DFT results

## tetragonal W7Mo (P-4m2), uniaxial [110] strain of +3%
r2SCAN results
density of states within about 0.2 eV of the Fermi energy: 0.321 states/eV per atom
strain-induced change in total energy: 13.06 meV per atom
tension-positive uniaxial stress: 8.533 GPa

## trigonal CuMnSe2 (P3m1)
LDA results
density of states within about 0.2 eV of the Fermi energy: 0.543 states/eV per atom
⟨vF⟩: 3.561 10⁵ m/s
DOS spin polarization near EF: 59.15 %
largest on-site spin moment: 3.803 μ_B

## PSbO4 (Cmmm)
LDA results
density of states within about 0.2 eV of the Fermi energy: 0.072 states/eV per atom

## tetragonal RuMoGeSi3 (P4mm)
LDA results
density of states within about 0.2 eV of the Fermi energy: 0.465 states/eV per atom